Simulation summary

With DEVSIM and ngspice, from AMSET on HSE06's bands, we obtain for PbSe₄ in P1 (level: amset-hse06, length: 12, thickness: 3, oxide: 0.7, gates: 2, supply: 0.6, off: -8) a propagation delay per stage of the ring oscillator of 5.5 ps and a RO energy/cycle per stage of 2.52 fJ.